First-principles data

formula; space group; theory; result
Li2YbVF8; I-4; r2SCAN+U; "m(Yb) -0.95 μ_B; m(V) 1.62 μ_B"
Sr2RhO4; I4/mmm; DFT-r2SCAN; m(Rh) 0.60 μ_B
MgPa4O10; I4/m; DFT-r2SCAN; m(Pa) 0.38 μ_B
RbNa4Ag3F12; Im-3; DFT-r2SCAN; "m(Ag) 0.37 μ_B; m(F) 0.07 μ_B"
TaMn4Ru; F-43m; DFT-r2SCAN; "m(Ta) 0.04 μ_B; m(Ru) 0.14 μ_B"
Sc4AuC2Sb; P-6m2; DFT-r2SCAN; m(Au) 0.03 μ_B
RaReF6; R-3m; DFT-r2SCAN; "m(Re) 1.48 μ_B; m(F) 0.07 μ_B"
Cs3NpCl6; C2/m; r2SCAN+U; m(Np) 3.70 μ_B
LaMnNi4H7; F-43m; DFT-r2SCAN; "m(Mn) 3.40 μ_B; m(Ni) -0.25 μ_B"
CePdP; P63/mmc; DFT-r2SCAN; "m(Ce) 0.99 μ_B; m(Pd) -0.03 μ_B"
YFe6Al6; Immm; DFT-r2SCAN; m(Y) -0.18 μ_B
TaCoRh2; P4/mmm; DFT-r2SCAN; "m(Ta) -0.21 μ_B; m(Co) 1.70 μ_B; m(Rh) 0.18 μ_B"